First-principles data

compound	space group	functional	energy of formation [eV/atom]
In3Si4S3	P-3m1	r²SCAN+rVV10	-0.4